Within DFT (r2SCAN), Mo on Al's site in YAG (Y3Al5O12) [Ia-3d] (on the 16a site with 6 O neighbours at a mean 1.92 Å) (remark: the spin is unsure) is found to have a Mo site-projected magnetic moment inside the PAW augmentation sphere, defect charge 0 of 2.53 μ_B. Within r2SCAN on HSE06 geometries, a Fe interstitial defect (Fe_i) in monoclinic HfO2 [P21/c] (charge 0, spin 1, about C1 symmetry, nucleus: O with 1 Fe at 2.04 Å and 4 Hf at 2.16 to 2.32 Å, 2.04 Å from the atom with the most spin) (remark: in a test radical the isotropic part was over 25% off the all-electron value) is found to have an isotropic part of the ¹⁷O hyperfine tensor of -9.46 MHz and an axial component of the ¹⁷O hyperfine tensor, (A∥ − A_iso)/2 of -0.91 MHz. Within HSE06-D3(BJ) on r2SCAN+rVV10 geometries, the SnSe2 (top)/ZrSe2 (bottom) bilayer with antiparallel alignment and AbC BaC stacking (stacking notation starts at the bottom, capitals mark anions, common in-plane lattice imposed on the layers) (remark: not checked against measurements; sensitive to the layer spacing, which this method didn't relax) is found to have a stacking energy ΔE_stack relative to the AbC AcB registry of 20.47 meV per unit cell. the dipolar dissociation (DD) channel e⁻ + IrF(CO)2 → F⁻ + [Ir(CO)2]⁺ + e⁻ (gas phase) was studied in r2SCAN-D4//ωB97X-D3(BJ) (remark: not checked against measurements; a ground state's spin is unsure), where its thermochemical threshold at 0 K equals 10.21 eV. Within rev-vdW-DF2, the reaction Ti(N(CH3)2)3(NH3)(Cp)* → Ti(N(CH3)2)3(Cp)* + NH3* on N/Ti-terminated TiN(100) (remark: this method puts whole depositions too far uphill) is found to have a ΔE_r (each adsorbed species calculated separately) of 0.00 eV. Within HSE06 on r2SCAN+rVV10 geometries, rutile-structured TiO2 with Ti-site Si substitution (1 in 16 f.u.) (stress-free, space group Fmmm) (remark: not checked against measurements) is found to have a calculated E_g of 3.32 eV. ZB GaN containing 33.3% scandium (cation basis) (0 GPa, Ga32Sc16N48 quasirandom supercell, single configuration) was studied in DFT (r2SCAN) (remark: not checked against measurements), where its energy above the wurtzite phase equals 57.3 meV per formula unit. Within RPBE//rev-vdW-DF2, CH3CH2OH(a) → CH3CH2O(a) + H(a) on the Ru(0001) facet is found to have an activation energy (E_a) relative to the adsorbed reactant state of 0.85 eV and a transition-state energy referenced to the vapor-phase reactant of 0.83 eV. the gas-phase ion-pair formation e⁻ + InCl2(SMe) → InCl2⁻ + SMe⁺ + e⁻ was studied in B2GP-PLYP-D3(BJ)//ωB97X-D3(BJ) (remark: not checked against measurements), where its thermochemical threshold at 0 K equals 8.57 eV. LaCl2⁺ formation from gas-phase LaCl3 (e⁻ + LaCl3 → LaCl2⁺ + Cl + 2e⁻) was studied in ωB97M-V//ωB97X-D3(BJ) (remark: not checked against measurements), where its thermochemical threshold at 0 K equals 11.25 eV. Within PBEsol + Boltzmann transport with a constant mean free path, tetragonal Ta4N5 [I4/m] (relaxed using the r2SCAN functional) (remark: the same calculation in r2SCAN missed its lab check; so anisotropic that a polycrystal's value can lie far from the mean) is found to have an ordinary R_H (B ∥ a, B → 0, 295 K) of -2.26 ×10⁻¹⁰ m³/C, an ordinary Hall resistivity per unit field ρ_H/B at 295 K for weak B along c (negative for electron-like conduction) of -11.8 ×10⁻¹⁰ m³/C and a directional mean of the ordinary Hall coefficient for ω_cτ ≪ 1 at 295 K (R_H < 0 for electrons) of -5.44 ×10⁻¹⁰ m³/C. Within RPBE, orthorhombic Rh2Si [Pnma] (remark: not checked against measurements) is found to have a total EPC strength λ of 0.499, a transport electron-phonon coupling constant λ_tr along a of 0.505, a transport electron-phonon coupling constant λ_tr along b of 0.497, a c-axis transport electron–phonon coupling constant of 0.499 and a logarithmic mean phonon energy, ω_log of 16.4 meV. Within r2SCAN+rVV10, one Co atom on a free-standing octahedral (1T) PtS2 monolayer missing one S atom from the upper face and a nearest S atom from the lower face (remark: not checked against measurements; the saddle is unconfirmed; the empty opening is metastable; assumes that the spin changes freely; leaving the opening costs more) is found to have a through-plane migration barrier across the sheet from the landing site of 0.78 eV. the gas-phase reaction CH3C(O)OH + cyclo[OSiH2OSiH2OSiH2OSiH2] → CH3C(O)OSiH2OSiH2OSiH2OSiH2OH (second reactant: a molecular model of a siloxane ring of four Si; surface modeled: silica) was studied in r2SCAN-D4//ωB97X-D3(BJ) (remark: not checked against measurements), where its Δ_rH(298 K) equals -9.4 kJ mol⁻¹. Within r2SCAN on r2SCAN+rVV10 geometries, a surface Si atom (bonded to 2 Si, and to Cl and Nb of the adsorbate; 0.2 Å above the adsorbate-free surface's top heavy atom) beside reacted NbCl5 (split into Cl2Nb (on Si) and 3 × Cl (on Si)) on bare Si(100) in the p(2×2) buckled-dimer reconstruction (adsorbed at a surface density of 0.85 × 10¹⁴ per cm²) (remark: other products may be lower) is found to have a ground-state QTAIM charge of Si of 0.58 e and a Q_Bader of Si (final state, incl. core-hole charge) of -0.41 e. the gas-phase reaction Fe(acac)3 + HF → FeF(acac)2 + Hacac (acac: acetylacetonato) was studied in ωB97M(2)//PBE0-D3(BJ) (remark: not checked against measurements; a ground state's spin is unsure), where its ΔH_rxn at 298 K equals 14.5 kJ mol⁻¹. Within LAK with a full core hole on r2SCAN geometries, an O atom (of a hydroxyl; neighbours In at 2.24 Å (which has 5 O), In at 2.33 Å (6 O), In at 2.37 Å (6 O), Zn at 2.49 Å (5 O); H at 0.972 Å; 0.97 Å from the defect) at interstitial H (charge +1; as a hydroxyl; nearest metals Zn at 2.5 Å, In at 2.7 Å, Zn at 2.7 Å, In at 2.8 Å and Zn at 2.8 Å) in amorphous InGaZnO_x (In/Ga/Zn molar ratio 3/1/1) (1 eV broadening applied, energy calibrant: measured ZnO peak) (remark: not checked against measurements; a learned potential made the glass) is found to have an O K-edge XANES peak height (absolute cross section, peak 1 of 2) of 1.36 Mb and an O K-edge XAS intensity at the top of peak 2 of 2 (as a cross section) of 0.91 Mb. Within DFT (r2SCAN), interstitial Na diffusion in zircon (ZrSiO4) (path: the lowest for long-range travel along one line, charge +1) (remark: not checked against measurements) is found to have a migration energy of 0.17 eV, an activation volume for migration (positive when the barrier increases with pressure) of 0.6 Å^3, a ∂E_m/∂ε_biax in the (001) plane, tensile strain positive of -25 meV/% and a strain derivative of the migration barrier for uniaxial stress along [100] (tensile strain positive) of -12 meV/%. the loss of GeH3 from Ti(GeH3)Cl3 to give TiCl3 in the gas phase was studied in r2SCAN-D4//ωB97X-D3(BJ) (remark: not checked against measurements), where its BDE at 0 K equals 1.75 eV. Within detailed balance with unit sticking on rev-vdW-DF2, NO(ads) on β-Mo2N(001) (Mo/N-term.) (remark: this method missed its lab check on binding energies) is found to have a desorption rate constant at 200 °C, log10(k/s⁻¹) of -22.3, a desorption rate constant at 300 °C, log10(k/s⁻¹) of -15.4 and a desorption rate constant at 400 °C, log10(k/s⁻¹) of -10.6. A free-standing [100] nanowire (d = 0.47 nm) of orthorhombic TiSi2 [Fddd] (axes chosen so that a < b < c, 6-atom Ti2Si4 repeat unit) was studied in PBEsol on rescaled r2SCAN geometries (remark: not checked against measurements; partly reconstructed from the ideal cut), where its excess energy with respect to bulk at 0 K equals 1.504 eV per atom and its excess energy per unit nominal surface area at 0 K equals 2.05 J m⁻². Within transition-state theory with Eckart tunneling on r2SCAN-D4//ωB97X-D3(BJ), the exchange reaction SiH(CH3)3(g) + Zn(C2H5)2(g) → SiH(CH2CH3)(CH3)2(g) + Zn(C2H5)(CH3)(g) (remark: not checked against measurements) is found to have a base-10 logarithm of the limiting high-pressure rate constant k_∞ in cm³ molecule⁻¹ s⁻¹ at 100 °C of -40.6, a base-10 logarithm of the limiting high-pressure rate constant k_∞ in cm³ molecule⁻¹ s⁻¹ at 200 °C of -35.3, a base-10 logarithm of the limiting high-pressure rate constant k_∞ in cm³ molecule⁻¹ s⁻¹ at 300 °C of -31.8 and a base-10 logarithm of the limiting high-pressure rate constant k_∞ in cm³ molecule⁻¹ s⁻¹ at 400 °C of -29.3. The reaction C5H13O2Si* + H2 → C5H14O2Si + H* at a full inhibitor layer of trimethoxy(propyl)silane (bound by Si(nPr)(OMe)3 + H* → SiC5H13O2* + CH4O; 2.8 per nm²) on amorphous SiO2 with 4.1×10¹⁴ OH/cm² (at a gas pressure of 10 Pa, in a 1.45 nm² simulation cell) was studied in transition-state theory on ωB97M-V//r2SCAN+rVV10 (remark: r2SCAN+rVV10 missed its lab check on layers' densities and losses; one patch of a glass that a learned potential made; the loss may only thin the layer; the slab has a lower form), where its log10(r_net / s⁻¹) per site at 150 °C, competing reactions neglected equals -30.0, its log10(r_net / s⁻¹) per site at 250 °C, competing reactions neglected equals -23.9, its log10(r_net / s⁻¹) per site at 350 °C, competing reactions neglected equals -19.7 and its log10(r_net / s⁻¹) per site at 450 °C, competing reactions neglected equals -16.7. H interstitial at the Si-core 90° basal Shockley partial dislocation in hexagonal SiC [P63mc] (4H polytype, Burgers vector 1/3⟨1-100⟩, line along ⟨11-20⟩, glide plane (0001), core structure: glide set, with the double-period reconstruction, one defect per 12.3 Å of line) was studied in DFT (r2SCAN), where its d_NN(H), bulk, q = +1 equals 1.11 Å and its net charge on the hydrogen atom from Löwdin population analysis, for the bulk defect with total charge +1 equals 0.27 e. a free pair of neutral potassium and bromine atoms (state: lowest found, energy reference: free atoms) was studied in scalar-relativistic LDA (remark: not checked against measurements), where its two-body interaction energy at 1.1 Å separation equals 82.94 eV, its two-body interaction energy at 1.2 Å separation equals 55.44 eV, its two-body interaction energy at 1.3 Å separation equals 38.05 eV, its two-body interaction energy at 1.4 Å separation equals 26.83 eV, its two-body interaction energy at 1.5 Å separation equals 18.60 eV and its two-body interaction energy at 1.6 Å separation equals 12.27 eV. Within rev-vdW-DF2//r2SCAN+rVV10, an inhibitor layer of pinacolborane (bound by HBpin → BC6H12O2* + ½ H2) on clean Mo(110) (1.54 nm² supercell) (remark: r2SCAN+rVV10 missed its lab check on layers' densities and losses; this form may be reached only by further steps) is found to have a saturation packing density, limited by available sites or by a loss of over 1.8 eV in energy gain relative to the first molecule of 2.6 molecules per nm². A C atom (in CO; bonded to O, and to 3 Co of the surface) of the adsorbed product of the step Ru(dmbd)(CO)3 → Ru(dmbd)(CO)2* + CO* (dmbd = 2,3-dimethylbutadiene) on bare Co(0001) (coverage 1.19 per nm²) was studied in r2SCAN on r2SCAN+rVV10 geometries (remark: the product may have lower forms), where its ground-state QTAIM charge of C equals 0.56 e, its Q_Bader of C (final state, incl. core-hole charge) equals -0.10 e, its local spin magnetic moment on C in the ground state equals -0.06 μ_B, its site-resolved C spin moment after core-hole creation equals -0.15 μ_B and its ΔN_Bader of the adsorbate (core-hole state minus ground state, overestimates charge transfer) equals 1.14. the reaction Al(C2H5)3* + TiCpCl3* → Al(C2H5)3Cl* + TiCpCl2* on Al-terminated Al3Ti(110) was studied in harmonic transition-state theory on optB88-vdW//rev-vdW-DF2 (remark: the same calculation in rev-vdW-DF2 missed its lab check on barriers; no saddle was found on the path; a reactant or product has no intact minimum), where its 300 °C reverse rate constant per site at unit coverages, log10(k/s⁻¹) equals 4.2. the reaction CH3CCN(CH3)CH3* → N(CH3)2* + CH3CC* on Al/Ni-terminated NiAl(110) was studied in harmonic transition-state theory on r2SCAN+rVV10//rev-vdW-DF2 (remark: the same calculation in rev-vdW-DF2 missed its lab check on barriers), where its decadic logarithm of the forward rate coefficient in s⁻¹ at 200 °C equals 7.9, its decadic logarithm of the forward rate coefficient in s⁻¹ at 300 °C equals 8.9, its decadic logarithm of the forward rate coefficient in s⁻¹ at 400 °C equals 9.7, its 300 °C reverse rate constant per site at unit coverages, log10(k/s⁻¹) equals 8.1 and its log10 of the reactive sticking probability at 300 °C equals 0.0. The reaction O-H* + Ru(EtCp)2 → O-Ru(EtCp)* + EtCpH (Ru(EtCp)2 = bis(ethylcyclopentadienyl)ruthenium) at a full inhibitor layer of trimethoxy(propyl)silane (bound by Si(nPr)(OMe)3 + H* → SiC5H13O2* + CH4O; 2.3 per nm²), less one molecule per cell, on hydroxylated m-ZrO2(-111) with 4.5 bridging OH/nm² (at a gas pressure of 10 Pa, in a 1.33 nm² simulation cell) was studied in transition-state theory on ωB97M-V//r2SCAN+rVV10 (remark: not checked against measurements; with estimated vibrations), where its log10(r_net / s⁻¹) per site at 150 °C, competing reactions neglected equals -26.7, its log10(r_net / s⁻¹) per site at 250 °C, competing reactions neglected equals -21.0 and its log10(r_net / s⁻¹) per site at 350 °C, competing reactions neglected equals -17.9. Within scalar-relativistic LDA, a free pair of neutral molybdenum and rhenium atoms (lowest state identified, spin-unrestricted SCF) (remark: unlike r2SCAN's) is found to have a number of spin-up minus spin-down electrons with the atoms 0.8 Å apart of 1. wurtzite ZnO ((0001) film at +1% biaxial strain, single domain) was studied in DFT (r2SCAN) (remark: not checked against measurements; may be wrong, to judge by measurements), where its out-of-plane d33,f of a substrate-clamped film equals 6.98 pm/V.